First-principles data

AlTe (R-3m) / r2SCAN+D3(BJ) / computed direct gap Eg,dir: 2.041 eV